Relaxed structures from a DFT study of interstitial H near the interface of SiO2 on Si(111)

They can include metastable forms and reference structures, such as a clean host or a free molecule. Learned potentials proposed many of the starting structures, and made any amorphous part.

A periodic cell (H13O170Si364, charge +1), relaxed in HSE06:
547
Lattice="11.5491 13.3358 0 -11.5491 13.3358 0 -0.2515 0.7446 30.4363" pbc="T T T"
Si -2.007 3.619 0.56
Si -2.006 16.953 0.568
Si -0.108 0.281 0.703
Si 0.023 6.904 0.74
Si 3.754 6.93 0.74
Si -5.952 10.336 0.694
Si -1.967 10.26 0.686
Si 1.848 10.278 0.737
Si 5.599 10.336 0.695
Si -3.93 13.539 0.674
Si 7.607 13.543 0.656
Si -0.105 13.616 0.706
Si 0.024 20.237 0.738
Si 3.753 20.266 0.741
Si -1.968 23.594 0.679
Si 1.847 23.614 0.737
Si 1.953 3.453 0.758
Si -7.774 13.727 0.803
Si 3.78 13.73 0.799
Si 1.956 16.79 0.757
Si -5.874 16.934 0.84
Si 5.675 16.936 0.837
Si -3.936 6.858 0.857
Si -3.934 20.191 0.856
Si -0.092 2.506 1.449
Si -3.964 9.172 1.358
Si 7.586 9.17 1.357
Si 1.854 12.521 1.45
Si -3.899 15.8 1.411
Si -0.088 15.841 1.45
Si 7.649 15.801 1.404
Si 1.894 5.722 1.487
Si -1.941 5.804 1.484
Si -0.059 9.139 1.5
Si -7.799 9.152 1.525
Si 3.751 9.152 1.525
Si -9.7 12.521 1.452
Si -5.874 12.525 1.51
Si -2 12.471 1.491
Si 5.674 12.524 1.511
Si 9.54 12.473 1.475
Si -1.94 19.139 1.485
Si 1.894 19.057 1.489
Si -0.061 22.474 1.496
Si -5.887 19.153 1.589
Si 5.661 19.154 1.589
Si -7.729 15.839 1.767
Si 3.822 15.84 1.767
Si -0.079 2.493 3.824
Si -1.965 5.801 3.839
Si 1.871 5.776 3.85
Si -0.073 9.142 3.848
Si -3.934 9.16 3.758
Si 7.615 9.159 3.757
Si -9.703 12.498 3.822
Si -1.999 12.479 3.842
Si 1.848 12.498 3.82
Si 9.546 12.481 3.83
Si -3.902 15.807 3.797
Si -0.077 15.829 3.825
Si 7.646 15.808 3.791
Si -1.964 19.137 3.84
Si -0.074 22.477 3.845
Si -7.776 9.151 3.869
Si 3.773 9.151 3.869
Si -5.858 12.498 3.862
Si 5.69 12.498 3.863
Si 1.871 19.111 3.852
Si -5.865 19.158 3.918
Si 5.684 19.158 3.917
Si -7.758 15.824 4.053
Si 3.791 15.824 4.054
Si -3.907 4.698 4.6
Si -0.059 4.697 4.647
Si -2.015 8.041 4.594
Si 1.851 8.015 4.614
Si -5.836 8.059 4.633
Si 5.713 8.059 4.634
Si -7.786 11.383 4.633
Si -3.927 11.364 4.606
Si -0.068 11.373 4.615
Si 3.763 11.383 4.635
Si 7.622 11.364 4.603
Si -1.991 14.704 4.617
Si 9.556 14.704 4.613
Si -3.907 18.034 4.601
Si -0.059 18.032 4.648
Si -2.015 21.376 4.594
Si 1.85 21.351 4.614
Si -0.074 24.709 4.609
Si 3.778 4.722 4.729
Si -9.724 14.7 4.664
Si -5.804 14.702 4.677
Si 1.827 14.699 4.665
Si 5.746 14.702 4.676
Si 3.778 18.058 4.729
Si -3.909 4.707 6.958
Si -0.064 4.704 6.994
Si -2.005 8.04 6.965
Si 1.854 8.027 6.967
Si -5.836 8.053 6.987
Si 5.712 8.054 6.988
Si -7.777 11.379 6.991
Si -3.918 11.362 6.967
Si -0.075 11.371 6.97
Si 3.769 11.378 6.994
Si 7.63 11.363 6.964
Si -9.716 14.696 7.018
Si -5.82 14.697 7.018
Si -1.995 14.703 6.976
Si 1.834 14.695 7.019
Si 5.728 14.698 7.017
Si 9.553 14.705 6.973
Si -3.909 18.042 6.96
Si -0.063 18.038 6.995
Si -2.005 21.375 6.966
Si 1.854 21.363 6.966
Si -0.077 24.709 6.966
Si 3.78 4.715 7.053
Si 3.781 18.05 7.053
Si -1.994 16.929 7.75
Si 1.842 23.587 7.742
Si -0.091 0.247 7.786
Si -1.995 3.595 7.751
Si 1.849 3.59 7.788
Si -3.921 6.927 7.769
Si -0.072 6.933 7.756
Si 3.784 6.944 7.777
Si 1.841 10.249 7.75
Si -5.844 10.272 7.769
Si -1.994 10.26 7.763
Si 5.704 10.273 7.769
Si -7.768 13.6 7.784
Si -3.904 13.576 7.774
Si -0.089 13.581 7.789
Si 3.782 13.6 7.785
Si 7.645 13.577 7.771
Si -5.822 16.932 7.761
Si 1.851 16.924 7.788
Si 5.728 16.932 7.763
Si -3.922 20.263 7.768
Si -0.072 20.267 7.755
Si 3.785 20.28 7.775
Si -1.995 23.596 7.76
Si -1.995 3.602 10.098
Si 1.852 3.594 10.131
Si -3.922 6.932 10.133
Si -0.06 6.935 10.115
Si 3.782 6.932 10.121
Si 1.831 10.242 10.102
Si -5.839 10.269 10.124
Si -1.992 10.265 10.128
Si 5.704 10.273 10.124
Si -7.767 13.601 10.148
Si -3.914 13.576 10.123
Si -0.095 13.578 10.144
Si 3.779 13.601 10.15
Si 7.634 13.58 10.119
Si 11.454 13.583 10.141
Si -5.815 16.93 10.104
Si -1.994 16.931 10.096
Si 1.855 16.927 10.132
Si 5.735 16.932 10.104
Si -3.924 20.267 10.134
Si -0.058 20.267 10.115
Si 3.786 20.268 10.119
Si -1.991 23.604 10.126
Si 1.841 23.583 10.093
Si -0.086 2.484 10.883
Si -1.982 5.828 10.883
Si 1.866 5.816 10.909
Si -0.085 9.141 10.941
Si -7.775 9.157 10.872
Si -3.911 9.162 10.913
Si 3.77 9.157 10.873
Si -9.706 12.462 10.877
Si -5.839 12.482 10.929
Si 1.843 12.458 10.882
Si 5.712 12.487 10.929
Si -3.899 15.801 10.882
Si -0.083 15.816 10.882
Si 7.651 15.802 10.883
Si -7.746 15.851 10.883
Si 3.806 15.85 10.886
Si -5.853 19.141 10.906
Si 5.698 19.142 10.908
Si -1.984 19.157 10.876
Si 1.869 19.151 10.906
Si -3.914 22.5 10.904
Si -0.076 22.481 10.92
Si -2.017 12.475 10.96
Si 9.532 12.479 10.956
Si -0.081 2.489 13.224
Si -1.966 5.834 13.228
Si 3.757 9.157 13.211
Si -9.711 12.448 13.22
Si 1.831 12.441 13.226
Si -3.886 15.791 13.229
Si -0.078 15.813 13.222
Si 7.665 15.8 13.229
Si -7.731 15.877 13.227
Si 3.821 15.879 13.23
Si -1.963 19.139 13.223
Si 3.773 22.492 13.208
Si 1.875 5.815 13.268
Si -0.102 9.133 13.316
Si -3.906 9.166 13.273
Si -5.841 12.479 13.291
Si -2.045 12.482 13.332
Si 5.704 12.493 13.293
Si 9.506 12.494 13.327
Si -5.869 19.124 13.266
Si 1.886 19.148 13.265
Si 5.692 19.131 13.266
Si -3.922 22.519 13.265
Si -0.068 22.483 13.293
Si -9.661 14.711 13.833
Si 1.894 14.705 13.834
Si -3.881 4.697 13.931
Si -5.847 8.043 13.943
Si 5.693 8.039 13.926
Si -3.895 18.026 13.933
Si -0.054 4.704 14.019
Si 1.864 8.034 14.042
Si -7.78 11.357 14.021
Si 3.772 11.36 14.02
Si -5.833 14.732 14.006
Si 5.721 14.744 14.018
Si -0.041 18.03 14.013
Si -2.025 21.349 14.036
Si 1.882 21.367 14.037
Si -2.035 8.013 14.132
Si -0.116 11.37 14.067
Si -1.972 14.721 14.109
Si 9.576 14.729 14.113
Si -0.114 24.718 14.054
Si -3.957 11.352 14.183
Si 7.592 11.367 14.177
Si -7.784 18.061 14.183
Si 3.777 18.063 14.18
Si -9.608 14.701 16.114
Si 1.931 14.681 16.114
Si 5.619 8.092 16.241
Si 7.694 17.998 16.243
Si -5.837 8.047 16.258
Si -5.838 14.715 16.343
Si -3.864 17.919 16.253
Si -0.022 4.717 16.365
Si 1.853 8.044 16.392
Si -7.805 11.343 16.367
Si -0.179 11.364 16.423
Si 3.733 11.354 16.365
Si 5.715 14.755 16.36
Si -0.013 18.033 16.357
Si 1.936 21.384 16.387
Si -1.765 21.461 16.38
Si -0.138 24.743 16.41
Si -2.073 7.95 16.528
Si -1.942 14.738 16.499
Si 9.607 14.754 16.503
Si -4 11.329 16.603
Si 7.54 11.347 16.595
Si -7.782 18.074 16.63
Si 3.778 18.072 16.625
Si -7.757 13.579 17.027
Si 3.802 13.592 17.028
Si 1.764 10.28 17.093
Si 0.075 13.623 17.057
Si -11.465 13.659 17.057
Si 1.828 16.782 17.149
Si 1.776 23.614 17.093
Si 1.811 3.461 17.154
Si -1.932 3.687 17.236
Si -4.09 6.79 17.158
Si -0.047 6.927 17.175
Si -3.936 13.637 17.166
Si 7.612 13.657 17.167
Si -5.783 16.922 17.17
Si 5.807 16.983 17.157
Si -4.422 19.956 17.18
Si 0.061 20.236 17.178
H -2.967 20.767 17.244
Si 3.806 7.061 17.313
Si -5.987 10.156 17.275
Si -2.06 10.166 17.312
Si 5.552 10.184 17.294
Si -1.914 17.002 17.25
Si 3.888 20.388 17.306
Si -2.03 23.597 17.308
H -7.801 13.626 18.506
H 3.746 13.624 18.506
O -10.988 13.804 18.634
O 0.551 13.797 18.633
O 1.519 3.006 18.728
O -4.632 6.467 18.704
O 1.662 10.305 18.721
O 1.527 16.332 18.722
O -4.871 19.697 18.726
O 1.626 23.629 18.719
O -4.125 13.865 18.785
O 7.42 13.862 18.789
O -5.457 17.1 18.788
O 6.146 17.218 18.762
O -1.815 3.921 18.871
O 4.092 7.469 18.907
O -6.309 9.854 18.883
O 5.24 9.853 18.894
O -1.822 17.24 18.882
O 4.146 20.783 18.908
O -2.021 23.286 18.933
O -2.006 9.963 18.958
Si 0.173 6.831 19.506
Si -10.347 14.978 19.549
Si 1.198 14.971 19.543
Si 0.148 20.163 19.525
Si -5.081 18.386 19.701
Si 6.568 18.513 19.652
H 1.221 5.854 19.878
Si -7.008 8.733 19.855
Si 4.521 8.738 19.863
H 1.16 19.163 19.927
O -1.284 6.277 20.043
O -1.339 19.624 20.002
O 0.608 8.295 20.106
O -3.581 11.681 20.087
O 7.977 11.68 20.081
O 0.586 21.625 20.116
Si -2.019 4.828 20.211
Si 1.611 9.576 20.152
Si -3.528 13.287 20.154
Si 8.027 13.288 20.154
Si -2.054 18.165 20.203
Si 1.608 22.898 20.15
O -2.016 13.797 20.336
O 9.543 13.788 20.323
O 2.538 14.433 20.261
O -8.998 14.453 20.262
Si -2.655 10.391 20.377
O -3.653 18.235 20.425
Si -2.656 23.719 20.364
O -3.611 4.913 20.46
O 3.138 9.217 20.54
O 3.134 22.526 20.508
O 0.128 1.897 20.719
O 0.118 15.248 20.702
O -6.305 18.563 20.741
O 5.318 18.712 20.672
O -3.567 9.247 21.048
O -3.576 22.576 21.024
O -6.02 8.507 21.137
O 5.528 8.477 21.123
O 1.099 10.668 21.21
O 1.112 23.989 21.218
O -1.509 10.737 21.437
O -4.361 13.817 21.392
O 7.206 13.815 21.401
Si -0.918 14.239 21.425
Si 10.63 14.226 21.428
O -1.496 24.043 21.413
O -1.399 4.16 21.523
O 4.766 14.714 21.537
O -1.445 17.531 21.533
O -6.785 14.748 21.557
Si -8.382 14.817 21.703
Si 3.171 14.798 21.694
O -0.164 12.914 21.941
O -0.173 26.23 21.941
Si 6.712 9.14 22.038
Si -0.129 11.304 22.023
Si -0.127 24.621 22.019
Si -4.834 9.162 22.053
O -8.84 16.311 22.137
O 2.725 16.296 22.125
Si -6.403 18.786 22.346
Si 5.19 18.844 22.283
Si -5.522 14.217 22.396
Si 6.028 14.206 22.392
O 1.371 6.854 22.603
O -5.23 10.624 22.617
O 6.309 10.592 22.62
O -1.546 15.133 22.625
O 9.984 15.11 22.625
O 1.388 20.186 22.602
O -4.914 6.091 22.679
O -4.945 19.379 22.682
O 3.912 6.413 22.784
O -8.908 13.786 22.842
O 2.644 13.778 22.842
O 3.939 19.773 22.758
Si -1.131 3.33 22.868
Si -1.124 16.69 22.864
H 0.6 7.283 22.975
H 0.631 20.623 22.994
O 5.12 17.436 23.071
O 0.423 16.769 23.206
O -6.475 17.416 23.192
O 0.407 3.366 23.257
O -5.974 12.975 23.288
O 5.586 12.954 23.274
O -4.435 8.397 23.442
O -4.942 15.338 23.384
O 6.581 15.33 23.392
O -4.422 21.693 23.409
Si 1.971 3.378 23.53
O 0.011 10.841 23.547
Si 1.983 16.726 23.506
O 0 24.159 23.544
Si 2.516 6.344 23.629
Si 2.552 19.684 23.614
Si -5.51 11.569 23.892
Si 6.039 11.551 23.889
Si -4.522 6.887 24.012
Si -4.525 20.194 23.999
O -1.867 4.007 24.117
O 2.377 4.812 24.079
O -1.848 17.337 24.136
O 2.432 18.147 24.055
Si -5.55 16.569 24.206
Si 5.984 16.607 24.15
Si -9.275 14.041 24.408
Si 2.265 14.044 24.402
O -3.127 6.318 24.632
O 2.332 15.635 24.643
O -3.127 19.635 24.618
O -10.794 13.605 24.677
O 0.75 13.597 24.674
O -9.181 15.63 24.658
O -6.733 11.047 24.799
O 4.812 11.05 24.802
O -4.315 17.368 24.834
O 7.219 17.388 24.803
O 7.327 11.745 24.863
O -4.225 11.768 24.871
H -1.694 13.116 24.892
H 9.862 13.104 24.884
O 2.294 24.21 24.941
O 2.355 7.147 25.03
Si 0.713 10.587 24.968
O 2.292 10.886 24.958
O 2.372 20.477 25.022
Si 0.715 23.91 24.96
Si -2.91 4.753 25.066
Si -2.898 18.08 25.079
O -5.744 19.959 25.056
O 5.802 19.962 25.058
O 0.576 9.027 25.303
O -8.241 13.238 25.347
O 3.307 13.252 25.346
O 0.583 22.349 25.296
O -6.476 16.101 25.437
O 5.013 16.198 25.371
Si -8.008 11.655 25.581
Si 3.542 11.669 25.585
Si -0.439 13.07 25.639
Si -0.435 26.4 25.635
O -0.004 11.552 26.044
O 0.007 24.882 26.036
Si 1.456 7.941 26.11
Si 1.467 21.266 26.102
Si -4.029 11.989 26.466
Si 7.532 11.976 26.457
O -2.457 4.641 26.613
O -2.44 17.983 26.625
Si -5.82 19.608 26.641
Si 5.731 19.612 26.643
O 7.511 13.541 26.845
O -2.626 11.32 26.922
O 8.932 11.3 26.908
O -4.07 13.554 26.858
Si 5.088 16.596 26.935
O 0.327 7.14 26.971
O -0.573 13.973 26.958
O 10.969 13.96 26.957
Si -6.449 16.578 26.98
O -5.769 18.047 27.03
O 5.796 18.051 27.035
O 0.337 20.466 26.966
O -4.516 7.037 27.172
O 2.457 8.589 27.204
O -7.799 11.44 27.173
O 3.759 11.459 27.177
O -4.51 20.354 27.172
O 2.462 21.919 27.198
O 4.361 6.813 27.268
O -5.201 11.256 27.266
O 6.357 11.257 27.267
O 4.36 20.14 27.275
O -7.912 16.651 27.624
O 3.638 16.661 27.614
O 5.92 15.47 27.722
O -0.616 3.145 27.803
O -0.933 9.382 27.799
O -5.613 15.498 27.826
O -3.045 15.738 27.8
O 8.486 15.743 27.81
O -0.601 16.488 27.821
O -0.925 22.707 27.796
Si -2.128 3.704 27.894
O -9.981 15.112 27.934
O 1.578 15.11 27.942
Si -2.116 17.039 27.902
Si 3.755 8.087 28.029
O -6.672 9.23 28.037
O 4.876 9.238 28.03
Si -6.546 10.834 28.007
Si 5.009 10.841 28.006
Si -4.234 14.692 27.992
Si 7.3 14.688 27.962
Si 3.754 21.417 28.031
Si -0.028 1.657 28.051
O -2.09 7.06 28.106
Si -0.655 7.798 28.086
Si -2.249 10.283 28.101
Si -0.018 14.995 28.058
O -2.082 20.386 28.104
Si -0.645 21.123 28.082
Si -2.244 23.605 28.094
O -3.483 22.57 28.249
Si -3.585 7.638 28.306
O -3.488 9.247 28.259
Si -3.578 20.961 28.303
Si -8.864 15.967 28.72
Si 2.697 15.974 28.717
O -2.323 4.422 29.337
O -2.326 17.752 29.345
O -0.454 1.082 29.497
O 0 7.63 29.544
O 3.389 7.682 29.536
O -2.08 11.099 29.479
O -6.49 11.352 29.526
O 5.066 11.353 29.527
O -4.187 14.064 29.474
O 7.309 14.078 29.455
O -0.449 14.413 29.5
O 0.006 20.955 29.543
O 3.381 21.016 29.537
O -2.081 24.425 29.471
O 1.984 3.809 29.603
O -8.049 14.906 29.642
O 3.519 14.917 29.639
O 1.993 17.149 29.603
O -4.273 7.234 29.692
H 1.61 10.984 29.682
O -4.266 20.564 29.691
H 1.611 24.321 29.682
H -6.284 17.697 29.797
H 5.262 17.696 29.794
